NaTlAg2Te2 (#164), fixed NaTlAu2Te2 cell
functional: DFT-r2SCAN
mean NN distance: 2.961 angstrom
avg. NN distance at the Ag site (3 neighbors): 2.703 angstrom

Ca4AuGa (#123), fixed Sr4AuGa cell
functional: DFT-r2SCAN
mean NN distance: 3.265 angstrom
average distance from the Ca site to its first coordination shell: 3.469 angstrom

Cu2Sb-type manganese aluminum germanide (#129), (110) biaxial strain, ε∥ = +2%, ε⊥ = 0
functional: DFT-r2SCAN
mean NN distance: 2.564 angstrom
min. Al–1NN distance: 2.547 angstrom
d_max from Al to its first coordination shell: 2.785 angstrom

TiPtS3Se (#156), (0001) biaxial strain, ε∥ = +1.6%, ε⊥ = 0
functional: r2SCAN+D3(BJ)
mean NN distance: 2.444 angstrom
min. Pt–1NN distance: 2.405 angstrom
d_max from Pt to its first coordination shell: 2.476 angstrom

GeSiO4 (I-4), on the lattice of SnSiO4
functional: DFT-HSE06
mean NN distance: 1.640 angstrom
avg. NN distance at the Ge site (4 neighbors): 1.732 angstrom

NaCl-type mercury monoxide
functional: r2SCAN+D3(BJ)
mean NN distance: 2.429 angstrom
lattice parameter a: 4.857 angstrom
minimum distance from Hg to any other atom: 2.429 angstrom

YAlO3 (yttrium monoaluminate) (#167), fixed PrAlO3 cell
functional: DFT-PBEsol
mean NN distance: 1.980 angstrom
avg. NN distance at the Y site (12 neighbors): 2.661 angstrom

Sc3Cu2Zn (#123), ε = +1% along [110], all other strain components zero
functional: DFT-r2SCAN
mean NN distance: 2.810 angstrom
min. Cu–1NN distance: 2.789 angstrom
d_max from Cu to its first coordination shell: 2.846 angstrom

SrB2C2 (#140), fixed CaB2C2 cell
functional: DFT-r2SCAN
mean NN distance: 1.774 angstrom
avg. NN distance at the Sr site (16 neighbors): 2.753 angstrom

AuSn2 (#58), (010) biaxial strain, ε∥ = +4.5%, ε⊥ = 0
functional: DFT-r2SCAN
mean NN distance: 2.824 angstrom
min. Au–1NN distance: 2.824 angstrom
d_max from Au to its first coordination shell: 2.825 angstrom

Si3GeTe4I4 (#1), (010) biaxial strain, ε∥ = -2.25%, ε⊥ = 0
functional: r2SCAN+D3(BJ)
mean NN distance: 2.443 angstrom
min. I–1NN distance: 2.429 angstrom
d_max from I to its first coordination shell: 2.522 angstrom

Sr3Ag2Mg2P4 (#164), (10-10) biaxial strain, ε∥ = +2%, ε⊥ = 0
functional: DFT-r2SCAN
mean NN distance: 2.762 angstrom
min. Sr–1NN distance: 3.191 angstrom
d_max from Sr to its first coordination shell: 3.742 angstrom

AgBS2 (C2/c), -3% biaxial strain in the (001) plane, other dimensions held
functional: HSE06+D3
mean NN distance: 2.015 angstrom
min. Ag–1NN distance: 2.367 angstrom
d_max from Ag to its first coordination shell: 2.367 angstrom

Pb2CdSnTe4 (P4mm), -2.4% biaxial strain in the (110) plane, other dimensions held
functional: DFT-r2SCAN
mean NN distance: 3.025 angstrom
min. Pb–1NN distance: 3.111 angstrom
d_max from Pb to its first coordination shell: 3.267 angstrom

HfPd5Zn (#123), fixed NbPd5Zn cell
functional: DFT-r2SCAN
mean NN distance: 2.583 angstrom
avg. NN distance at the Hf site (12 neighbors): 2.786 angstrom

GeSi5 (C2/m), on the lattice of SnSi5
functional: DFT-r2SCAN
mean NN distance: 2.425 angstrom
avg. NN distance at the Ge site (4 neighbors): 2.465 angstrom

CsHHfF6 (#1), fixed TlHHfF6 cell
functional: DFT-PBEsol
mean NN distance: 1.773 angstrom
avg. NN distance at the Cs site (7 neighbors): 3.012 angstrom

Sn2Ge3S2Se3 (#160), ε = -2.25% along [0001], all other strain components zero
functional: DFT-r2SCAN
mean NN distance: 2.664 angstrom
min. Sn–1NN distance: 2.687 angstrom
d_max from Sn to its first coordination shell: 3.314 angstrom

ZrVCSi (#164), fixed TiVCSi cell
functional: DFT-r2SCAN
mean NN distance: 2.188 angstrom
avg. NN distance at the Zr site (3 neighbors): 2.183 angstrom

FeB (Cmcm), +2.4% biaxial strain in the (001) plane, other dimensions held
functional: DFT-r2SCAN
mean NN distance: 1.978 angstrom
min. Fe–1NN distance: 2.176 angstrom
d_max from Fe to its first coordination shell: 2.251 angstrom

BaZnSi3 (#107), fixed BaZnAl3 cell
functional: DFT-r2SCAN
mean NN distance: 2.715 angstrom
average distance from the Si site to its first coordination shell: 2.577 angstrom

GaAl5P3As3 (Pmm2), on the lattice of GaAl5P3Sb3
functional: DFT-r2SCAN
mean NN distance: 2.495 angstrom
avg. NN distance at the As site (4 neighbors): 2.548 angstrom

Zr2TaNbO8F2 (#3), (001) biaxial strain, ε∥ = +2.25%, ε⊥ = 0
functional: DFT-HSE06
mean NN distance: 1.953 angstrom
min. Zr–1NN distance: 2.036 angstrom
d_max from Zr to its first coordination shell: 2.424 angstrom

chalcopyrite cadmium germanium diarsenide, [001]–[110] shear strain: +3.6%
functional: DFT-r2SCAN
mean NN distance: 2.487 angstrom
min. Ge–1NN distance: 2.430 angstrom
d_max from Ge to its first coordination shell: 2.463 angstrom